DFT results

rhombohedral bismuth telluride, Ge on the Bi site by HSE06 => nearest-neighbour distance dNN of Ge (neighbour: Te), charge +1 2.66 Å, off-center displacement of Ge (charge state +1) 0.76 Å